First-principles data

hydroxyl-terminated bixbyite In$_2$O$_3$(111) (3.4 bridging OH nm⁻²) with an additional 2.3 HF nm⁻² adsorbed, reaction HF(g) → HF(surface, split or whole), 1.78 nm² supercell
functional: RPBE//r2SCAN+rVV10
remark: not checked against measurements; a rebuilt layer, which a real surface needn't reach
mean energy of reaction for building up this coverage from zero: -0.93 eV
coverage-averaged reaction energy, 1.1 nm⁻² → this coverage: -0.87 eV